Calculated properties

H-covered Ru(10-10) at a coverage of 17.4 H atoms/nm², starting from the clean surface, reaction H(g) → H(surface), cell area 0.92 nm²
functional: r2SCAN+rVV10
remark: this method missed its lab check; r2SCAN+rVV10's magnetism here may be an artefact
mean reaction energy (from zero up to this coverage): -2.90 eV

fluorine-on-oxygen substitutional defect in amorphous indium-gallium-zinc oxide (In:Ga:Zn molar ratio of 1:2:1), on a fourfold-coordinated O site with Zn (1.93, 1.94, 2.01 Å) and Ga (2.02 Å) neighbors in the pristine host
functional: HSE06 (relaxed in HSE06)
remark: a learned potential made the glass; not checked against measurements; one site in one model
Fermi level, counted upwards from the conduction band minimum, at which the ion takes two electrons and parts into a neutral O vacancy and a distant ion (charge +1): 0.67 eV

AlN(0001)-2x2 (clean, with Al adatoms), reaction B(C2H5)3(g) → B(C2H5)2* + C2H5* (dissociative adsorption; B(C2H5)2 goes to the Al adatom and C2H5 to the Al rest atom) at an adatom and the nearest rest atom (bare Al and bare Al), simulation cell of area 1.00 nm²
functional: r2SCAN+rVV10
zero-point correction to the activation barrier (from the adsorbed state): -0.07 eV
zero-point correction to the transition-state energy (relative to the separated reactants): -0.11 eV
zero-point correction to the adsorption energy before reaction: -0.04 eV
zero-point correction to the reaction energy (from the separated reactants to the product): -0.06 eV

SiO2 on (1-100) 4H-SiC, Si atom (bonded to 4 O at 1.58 to 1.80 Å; 2.6 Å from the defect's centre; 3.8 Å into the amorphous SiO2 from the interface) at an O vacancy (charge +2; 5.4 Å into the amorphous SiO2 from the interface) in a stack
functional: HSE06 ΔSCF
remark: atoms' shifts narrowly missed their lab check; one small model of the interface; the frozen core made Si's shifts 12% too large in test molecules; includes this model's interface dipole
core-level Si 2p binding-energy shift (relative to the mean line inside the 4H-SiC without the defect): 4.85 eV

Ti [P63/mmc], free-standing 0.7 nm thick (0001) film, 3 atomic layers
functional: PBEsol on rescaled r2SCAN geometries
remark: not checked against measurements
excess energy over the bulk crystal (0 K): 0.663 eV/atom
excess energy per nominal surface area (0 K): 2.19 J/m²

monoclinic gallia, (V_O + N_O) complex, 4-fold Ga-coordinated O site (mean distance 2.01 Å) and 4-fold Ga-coordinated O site (mean distance 2.01 Å), total magnetic moment 1 μB for q = +2 and 0 μB for q = +1, metastable configuration for q = +2
functional: HISS
remark: the host also self-traps holes; such barriers missed their lab check, and real ones can be far lower
Marcus capture barrier (hole capture at charge +1): 0.00 eV

bare Nb(110) surface, reaction N2H4 → NH2* + NH2* (dissociative adsorption), surface supercell of 1.23 nm²
functional: RPBE//r2SCAN+rVV10
remark: r2SCAN+rVV10 missed its lab check on barriers
activation barrier (from the adsorbed state): 0.50 eV
transition-state energy (relative to the separated reactants): -0.32 eV
reverse barrier: 3.29 eV

alpha-quartz GeO2 [P3121], Mg on Ge's site, charge -1, spin 1/2, about C2 symmetry, nucleus: O with 2 Ge at 1.74 to 1.75 Å, 2.93 Å from the atom with the most spin, mean of 2 alike
functional: r2SCAN on HSE06 geometries
quadrupole coupling eQVzz/h of ¹⁷O: -7.43 MHz
net spin on the atom (in its Voronoi cell): 0.022 electrons

aqueous cleavage of the Si-O bond of SiF-O at a corner of the prism Si6O9, on the edge between its two triangles, whose other corners bear H (a cluster model of SiO2) by F⁻, 3 additional explicit water molecules, 1 M etchant, associative mechanism
functional: B3LYP-D4/C-PCM
remark: this method missed its lab check
Gibbs energy rise at 25 °C (between the two points that set ωB97M-V's barrier): 52.8 kJ/mol

α-Al2O3(0001), hydroxylated, 15.3 bridging OH groups/nm², reaction O-H* + (O)2ZrCl2* → (O)3ZrCl* + HCl (later ligand exchange; following O-H* + ZrCl4 → O-ZrCl3* + HCl and then O-H* + O-ZrCl3* → (O)2ZrCl2* + HCl; the grafted Zr is bonded to two O and one OH of the surface), surface supercell of 1.37 nm²
functional: r2SCAN+rVV10
remark: other bonds change too; the saddle covers only part of the step
Bader charge of the reacting O atom at the transition state: -1.47 e
Bader charge of the reacting H atom at the transition state: 0.41 e
Bader charge of the reacting Zr atom at the transition state: 2.58 e
Bader charge of the reacting Cl atom at the transition state: -0.42 e

Si DB (O_3 back-bonds) with added F, SiO2/Si(110) interface model 2, 3.5 Å from interface 1 on the amorphous SiO2 side
functional: r2SCAN meta-GGA
remark: one site in one model; the site was built around H, so may be tight; a lower structure may be missing; not checked against measurements
binding energy (positive if bound) relative to interstitial F 2.4 Å into the amorphous SiO2 (Fermi level at the VBM of Si): 3.74 eV
binding energy (positive if bound) relative to interstitial F 2.4 Å into the amorphous SiO2 (Fermi level at mid-gap of Si): 3.74 eV
binding energy (positive if bound) relative to interstitial F 2.4 Å into the amorphous SiO2 (Fermi level at the CBM of Si): 3.37 eV

thermal ALD of Cu on Cu(111) from [CuCl]3, then O2, then H2, doses: 10 Pa for 2 s then 100 Pa for 10 s then 100 Pa for 10 s, with 5 s purges
functional: a mean-field microkinetic model on rev-vdW-DF2 (worse than guessing on published processes)
remark: this model missed its lab check; growth may be false or begin too cold, as the functionals may put it too far downhill; saturation is unsure, as dense layers rebuild the surface; the film may be impure
lowest temperature of the ALD window (scanned from 50 to 400 °C): 125 °C
highest temperature of the ALD window (scanned from 50 to 400 °C): 400 °C

uncovered, distorted (100) face of TaN in its cubic phase, C atom (bonded to 3 H and Ga) of intact adsorbed GaMe3, adsorption density 0.65 nm⁻²
functional: r2SCAN ΔSCF on r2SCAN+rVV10 geometries
remark: not checked against measurements; the thin slab distorts; the surface is metastable, as it has a lower form; the slab is probably too thin, so it may be 0.4 eV off
core-level C 1s binding-energy shift (relative to C bonded to 3 H and Ga in gaseous GaMe3, after adding the adsorbate-free surface's work function): -1.72 eV
initial-state part of the C 1s shift (relative to C bonded to 3 H and Ga in gaseous GaMe3, after adding the adsorbate-free surface's work function): 0.43 eV
final-state (screening) part of the C 1s shift (relative to C bonded to 3 H and Ga in gaseous GaMe3, after adding the adsorbate-free surface's work function): -2.15 eV

Ge vacancy near the interface of a HfO2/SiO2 bilayer on Si0.75Ge0.25(001) strained to match Si, Si0.75Ge0.25 side of interface 4, 1.7 Å in, lower Si0.75Ge0.25 (001) face against SiO2, 4 Si first neighbours
functional: HISS
remark: one site in one model; the defect moves or rebonds away from this site; includes a wider rearrangement of the stack; the same calculation in HSE06 missed its lab check
effective correlation energy U (charge 0): 2.48 eV
effective correlation energy U (charge -1): -0.01 eV

m-hafnium dioxide, (Cu_i + Al_Hf) complex, charge -1, spin 1/2, about C1 symmetry, nucleus: O with 4 Hf at 2.13 to 2.28 Å, 3.04 Å from the atom with the most spin
functional: DD-PBE0 on HSE06 geometries
remark: this charge is never the stable one
isotropic ¹⁷O hyperfine coupling a: -12.8 MHz
axial ¹⁷O hyperfine coupling b (A∥ = a + 2b): -7.01 MHz
quadrupole coupling eQVzz/h of ¹⁷O: -0.37 MHz
net spin on the atom (in its Voronoi cell): 0.068 electrons

hydroxylated α-cristobalite SiO2(101) (single silanols, 4.9 OH/nm²), C atom (in C6H16O4V; bonded to 3 H and C; one of 4 alike) of the adsorbed product of the step O-VO(OiPr)2* + H2O → O-V(OH)2(OiPr)2* (earlier: VO(OiPr)3 binds at O-H and loses OiPr as iPrOH), adsorption density 0.61 nm⁻²
functional: r2SCAN on r2SCAN+rVV10 geometries
remark: the product may have lower forms
Bader charge of C (ground state): 0.03 e
Bader charge of C (with the core hole, counting its charge): -1.10 e
adsorbate's gain of Bader electrons with the core hole (which overstates the charge transfer): 0.07
range of the initial-state C 1s shifts over the like atoms (highest less lowest): 0.17 eV

(-111)-oriented monoclinic ZrO2 after surface hydroxylation (4.5 × 10¹⁴ OH/cm² in bridging sites), F atom (bonded to Hf; one of 2 alike) of intact adsorbed HfF4, adsorption density 0.75 nm⁻²
functional: r2SCAN ΔSCF on r2SCAN+rVV10 geometries
remark: its lab check passed, but had no case like this; a bond of the surface opens
core-level F 1s binding energy (from the vacuum level of the adsorbate-free surface, calibrated to one measured line): 689.57 eV

the reaction (Cp)* → cyclo[CCHCHCHCH]* + H* on Mo/N-terminated β-Mo2N(001)
functional: optB88-vdW//rev-vdW-DF2
remark: not checked against measurements
reaction energy (each species adsorbed separately): -0.14 eV

InGaZnO4 [P2/m], interstitial O next to interstitial O, with its cations ordered, net spin 1 μB at charge +1 and 0 μB at charge 0
functional: r2SCAN meta-GGA
remark: one charge is never the lowest (negative U); the pair isn't bound at some charges; one charge would lose its carrier to a band; such energies were too low in their lab check
vertical emission energy if radiative (electron capture at charge +1): 0.64 eV
vertical photoionization energy (hole release from charge +1): 1.15 eV

outward migration of O at the γ-TiAl(110) surface with Al termination, indices of the four-atom cell, the most weakly bound atom of an adsorbed layer of 10.2 O atoms/nm² (7 per cell), with the others left on the surface, from its most stable site 2.15 to 5 Å deep to that up to 2.15 Å deep
functional: BEEF-vdW on rescaled rev-vdW-DF2 geometries
remark: not checked against measurements
overall barrier (without zero-point energy): 0.87 eV

orthorhombic nickel monosilicide [Pnma], Br_i center, Br on the Si site with the host atom pushed off it, p(Br2) = 1 bar, assuming no compound formation
functional: r2SCAN+rVV10 on rescaled r2SCAN geometries
remark: not checked against measurements; the small cell strains the interstitial, raising its energy
log10 of the solubility in Br atoms per host atom (100 °C): -77.7
log10 of the solubility in Br atoms per host atom (400 °C): -45.2
log10 of the solubility in Br atoms per host atom (800 °C): -30.1

In-Zn-O in the amorphous phase (In:Zn at. ratio 2:1), Zn atom (bonded to 4 O; 3.98 Å from the defect) at an O vacancy with one H 3.3 Å away (charge -1; as H on metal; the missing O was bonded to 3 In and 1 Zn; the metals nearest to the vacant site are In at 1.8 Å, In at 1.9 Å, In at 2.0 Å, In at 3.4 Å and In at 3.5 Å)
functional: HSE06 on r2SCAN geometries
remark: such values missed their lab check; a learned potential made the glass; metals trap two of the electrons, and in HSE06 such forms are almost never as stable as charge +1
quadrupole coupling C_Q of ⁶⁷Zn: 22.0 MHz

gaseous RuCl4, name: ruthenium tetrachloride
functional: binary-encounter-Bethe (BEB) theory on G0W0 levels//ωB97X-D3(BJ)
remark: not checked against measurements; a ground state's spin is unsure
peak total electron-impact ionization cross section: 18.7 Å²
electron energy at the peak of the ionization cross section: 71 eV

a shorted capacitor of polar (Pca21) HfO2 (001) between Ti-ended TiN(111) electrodes, 8 cation planes thick, rock-salt TiN strained to fit the film, abrupt single-domain model, polarization counted from cubic fluorite, with 1 O removed for each outermost cation at its top interface
functional: LDA on r2SCAN+rVV10 geometries
remark: not checked against measurements; electrons in the film probably pin an interface's barrier
difference between the polarities in the two interfaces' mean electron barrier (polarized up minus down): -0.50 eV

the aqueous cleavage of the Si-N bond of Si(OH)3-N(CH3)SiH3 (a cluster model of SiCN) by HF, 3 further explicit waters, etchant at 1 mol/L, associative path
functional: r2SCAN-D4/SMD//B3LYP-D4
remark: this method missed its lab check
Gibbs energy of the reactant complex relative to the separated reactants (25 °C): 13.9 kJ/mol
Gibbs energy of the first transition state relative to the separated reactants (Si-F forms, 25 °C): 31.3 kJ/mol
Gibbs energy of the intermediate relative to the separated reactants (adduct, 25 °C): -18.4 kJ/mol
Gibbs energy of the second transition state relative to the separated reactants (Si-N breaks, 25 °C): -10.7 kJ/mol
Gibbs energy of the product complex relative to the separated reactants (25 °C): -47.6 kJ/mol

perovskite phase of NaTaO3, (111)-oriented film under +2% biaxial strain, space group P21/c, pseudocubic axes with a ≤ b ≤ c, single domain, 0 K, constant strain
functional: GGA-PBEsol
remark: the same calculation in r2SCAN+rVV10 missed its lab check; the soft mode is very sensitive to the pseudopotentials
permittivity between fields of ±1 MV/cm (normal to the film): 174
polarization induced by 1 MV/cm (normal to the film): 15.33 μC/cm²
energy density stored at 1 MV/cm (normal to the film): 6.26 J/cm³

reaction SiBr* + H* → HBr* + Si* on Si-terminated ZrSi2(021) (axes c < a < b)
functional: RPBE//rev-vdW-DF2
remark: not checked against measurements
reaction energy (each species adsorbed separately): 1.68 eV

borosilicate glass with four B to 15 Si (modelled as Si30B8O72), one triplet O2 molecule, at one cell's lowest site, centred 3.15 Å from the nearest atom of the undisturbed glass, closest contact O to O 3.07 Å
functional: rev-vdW-DF2 on r2SCAN+rVV10 geometries
remark: not checked against measurements; the glass is a bond-switching model; the search can miss sites where the gas takes an electron or reacts
solution energy (from the free gas, negative if bound): -0.27 eV

cubic aluminum [Fm-3m], substitutional-interstitial Mn-N pair (Mn on the Al site), 108-atom host supercell
functional: PBEsol on rescaled r2SCAN geometries
remark: not checked against measurements; may not be converged with the k-mesh; only an order of magnitude, with no vibrational entropy
log10 of the equilibrium pairing constant (the pairs' concentration over the product of the lone atoms', all per host atom, in dilute solution at 100 °C): 2.0

α-PbO2-type (TiO2)_16 cell with 1 Ti → Ce, unstressed C2 phase
functional: HSE06 on r2SCAN+rVV10 geometries
remark: not checked against measurements; the α-PbO2-type cell's phonons weren't tested
calculated band gap: 3.95 eV

amorphous 2:3:1 indium-gallium-zinc oxide, O atom (bonded to 1 In and 2 Ga; 3.26 Å from the defect) at an O vacancy (charge 0; the missing O was bonded to 2 Ga and 1 Zn; nearest metals Ga at 1.5 Å, Zn at 1.8 Å, In at 2.5 Å, Ga at 3.0 Å and Zn at 3.2 Å)
functional: LAK on r2SCAN geometries
remark: such values missed their lab check; a learned potential made the glass
quadrupole coupling C_Q of ¹⁷O: 3.85 MHz

polar orthorhombic HfO2 with Ti substituting for 12.5% of the cations, (001) film with εxx = εyy = +2% in the film plane, one Hf28Ti4O64 SQS supercell, homogeneous reversal, former spacer layers carrying the polarization afterwards and former polar layers acting as spacers
functional: DFT-LDA
remark: not checked against measurements
switching barrier: 4.8 meV per formula unit
energy of the reversed state relative to the start, with the dopants left in place: -1.1 meV per formula unit
spontaneous polarization (half the charge switched along c): 46.7 μC/cm²